First-principles data

| compound | case | functional | remark | result |
|---|---|---|---|---|
| a-InGaZnO$_{4}$ at a low density of 5.53 g/cm³ | O atom (of a hydroxyl; neighbours Zn at 1.87 Å (which has 4 O), Zn at 1.93 Å (4 O); H at 0.989 Å; 0.99 Å from the defect) at interstitial H (charge +1; as a hydroxyl; nearest metals Zn at 2.4 Å, Zn at 2.5 Å, Zn at 2.7 Å, In at 3.1 Å and Ga at 3.4 Å) | HSE06 on r²SCAN geometries | such values missed their lab check; a learned potential made the glass; includes a lasting rearrangement of the glass; the sign means little, as η is near 1 | ¹⁷O quadrupole coupling constant (C_Q) 5.10 MHz; EFG tensor asymmetry 0.88 |
| a-In–Ga–Zn–O with cation ratio In:Ga:Zn = 3:1:2 | O atom (bonded to 4 In at 2.18 to 2.32 Å), defect-free, quenched sample 2 | LAK on r²SCAN geometries | such values missed their lab check; a learned potential made the glass | ¹⁷O quadrupole coupling constant (C_Q) -2.16 MHz |
| amorphous ternary oxide containing gallium and zinc in a mole ratio of 2 to 1 | O atom (of a hydroxyl; neighbours Zn at 1.94 Å (which has 4 O), Zn at 2.03 Å (3 O), Zn at 2.10 Å (4 O); H at 0.984 Å; 0.98 Å from the defect) at interstitial H (charge -1; as a hydroxyl; nearest metals Zn at 2.6 Å, Zn at 2.6 Å, Zn at 2.6 Å, Zn at 2.7 Å and Zn at 2.7 Å) | HSE06 on r²SCAN geometries | such values missed their lab check; a learned potential made the glass; metals trap two of the electrons, and in HSE06 such forms are almost never as stable as charge +1; includes a lasting rearrangement of the glass | ¹⁷O quadrupole coupling constant (C_Q) -6.00 MHz; EFG tensor asymmetry 0.28 |
| a-In–Ga–Zn–O with cation ratio In:Ga:Zn = 2:1:1 | O atom (bonded to 2 In, 1 Ga and 1 Zn; 3.46 Å from the defect) at an O vacancy holding one H (charge +1; as H on metal; the missing O was bonded to 2 In and 2 Zn; nearest metals Zn at 2.0 Å, In at 2.2 Å, In at 2.2 Å, Zn at 2.5 Å and Zn at 3.5 Å) | HSE06 on r²SCAN geometries | such values missed their lab check; a learned potential made the glass | ¹⁷O quadrupole coupling constant (C_Q) -3.61 MHz |
| a-In–Ga–Zn–O with cation ratio In:Ga:Zn = 10:1:1 | O atom (of a hydroxyl; neighbours Zn at 2.06 Å (which has 4 O), In at 2.24 Å (6 O), In at 2.30 Å (6 O); H at 0.972 Å; 0.97 Å from the defect) at interstitial H (charge -1; as a hydroxyl; nearest metals Zn at 2.5 Å, In at 2.6 Å, In at 2.7 Å, In at 3.4 Å and In at 3.6 Å) | HSE06 on r²SCAN geometries | such values missed their lab check; a learned potential made the glass; it may ionize in a larger cell; metals trap two of the electrons, and in HSE06 such forms are almost never as stable as charge +1; includes a lasting rearrangement of the glass | ¹⁷O quadrupole coupling constant (C_Q) -6.26 MHz; EFG tensor asymmetry 0.29 |
| amorphous ternary oxide containing indium and zinc in a mole ratio of 5 to 1 | O atom (of a hydroxyl; neighbours Zn at 2.04 Å (which has 4 O), In at 2.20 Å (6 O), Zn at 2.25 Å (4 O); H at 0.965 Å; 0.97 Å from the defect) at interstitial H (charge +1; as a hydroxyl; nearest metals Zn at 2.6 Å, In at 2.7 Å, Zn at 2.8 Å, In at 2.9 Å and In at 3.2 Å) | HSE06 on r²SCAN geometries | such values missed their lab check; a learned potential made the glass | ¹⁷O quadrupole coupling constant (C_Q) -6.60 MHz; EFG tensor asymmetry 0.54 |
| amorphous In-Ga-Zn oxide (In:Ga:Zn = 1:1:4) | O atom (bonded to 1 In and 3 Zn at 1.96 to 2.41 Å), defect-free, quenched sample 3 | r²SCAN with semicore states | such values missed their lab check; a learned potential made the glass | ¹⁷O quadrupole coupling constant (C_Q) -2.70 MHz |
| amorphous ternary oxide containing gallium and zinc in a mole ratio of 1 to 5 | O atom (bonded to 4 Zn; 3.80 Å from the defect) at interstitial H (charge +1; as a hydroxyl; nearest metals Zn at 2.3 Å, Zn at 2.4 Å, Zn at 2.5 Å, Zn at 2.7 Å and Zn at 2.7 Å) | HSE06 on r²SCAN geometries | such values missed their lab check; a learned potential made the glass; includes a lasting rearrangement of the glass | ¹⁷O quadrupole coupling constant (C_Q) 2.29 MHz |